Simulation summary

HSE06 hybrid DFT predicts that monoclinic HgAg2GeS3Te [Cm, No. 8] has a mean atomic volume of 25.3 A^3/atom.
r2SCAN meta-GGA predicts that monoclinic AgPd6Fe2 [C2/m, No. 12] has a lattice parameter a of 8.781 angstrom, a unit cell dimension b of 3.975 angstrom, a unit-cell parameter c of 8.174 angstrom, a ρ of 10.76 g cm⁻³, a mean NN distance of 2.606 angstrom and an angle between the a and c axes of the conventional cell of 111.8 degrees.
r2SCAN meta-GGA gives Zn at the Pd position (ZnPd) (4-fold site) in hexagonal Pd6ZrSi4 [P-6m2, No. 187] (substitution level 1/18) a lattice parameter a of 7.132 angstrom, a unit-cell parameter c of 3.736 angstrom, an average distance from the dopant site to its 4 nearest neighbors of 2.489 angstrom and a relative change in volume per atom of -0.007 %.
r2SCAN meta-GGA predicts that W at the Ta position (WTa) in tetragonal TaLiNa2S4 [P-42m, No. 111] (substitution level 1/4) has a substitution energy of 2.63 eV.
DFT (PBEsol) gives monoclinic Cd2Rb2OSe2 (010) [C2/m, No. 12] (6.4 Å thick film) an electron affinity (EA) of 3.00 eV.
HSEsol predicts that In at the Mg position (InMg) in tetragonal Co2MgP2 [I4/mmm, No. 139] (substitution level 1/5) has an average DOS within approximately ±0.4 eV of the Fermi level of 0.409 states/eV per atom.
r2SCAN meta-GGA gives Si at the Ge position (SiGe) (4-fold site) in orthorhombic LaLiGe2 [Pnma, No. 62] (substitution level 1/16) a lattice parameter a of 7.888 angstrom, a unit cell dimension b of 4.006 angstrom, a unit-cell parameter c of 10.92 angstrom, an average distance from the dopant site to its 4 nearest neighbors of 2.570 angstrom and a relative change in volume per atom of -0.270 %.
r2SCAN+SOC predicts that orthorhombic GaV3C (110) [Cmcm, No. 63] (8.5 Å thick film) has a work function φ of 3.65 eV.
TM gives Li substituting for Ag (site 1 of 2) in Ag2GaSnSe4 [I-4] (1 in 10) (remark: doubtful: it includes the strain energy of another functional's geometry) a substitution energy of -2.17 eV.
SCAN+rVV10 gives trigonal CoRaO6At (11-20) [P312, No. 149] (5.2 Å thick film) (remark: doubtful: it includes the strain energy of another functional's geometry) a γ_surf of 0.76 J/m².
r2SCAN meta-GGA predicts that Sb substituting for Cr in CrN [I4/mmm] (1 in 16) has an average DOS within approximately ±0.4 eV of the Fermi level of 0.194 states/eV per atom, a spin polarisation near the Fermi level of -10.65 %, a net spin magnetic moment per cell of 2.449 μB and a largest on-site spin moment of 2.596 μB.
DFT (PBEsol) predicts that the neutral Cd vacancy (VCd) (site 1 of 4) in monoclinic ordered CdSe0.25Te0.75 [Pc, No. 7] (32 atoms per supercell) (remark: doubtful) has a net spin magnetic moment per cell of 0.431 μB and a largest on-site spin moment of 0.059 μB.
HSE12 gives the (010) surface of V2TiO5 [Cmcm] (9.6 Å film) a total magnetic moment per atom of 0.50 μ_B/atom.
PET-OMat-S (machine-learned potential) gives Ta at the Zr position (TaZr) (next to 3 S and 3 Se) in a sheet of TiZr2S3Se3 (substitution level 1/6) a substitution energy of 1.53 eV.
DFT (PBEsol) predicts that Nb at the Sc position (NbSc) in tetragonal Ga2CuSc [P4/mmm, No. 123] (substitution level 1/8) has an average DOS within approximately ±0.4 eV of the Fermi level of 0.458 states/eV per atom.
DFT-LDA predicts that Ge at the Sb position (GeSb) in rhombohedral ZnCaSbH [R-3m, No. 166] (substitution level 1/8) (remark: doubtful: it includes the strain energy of another functional's geometry) has a substitution energy of 0.77 eV.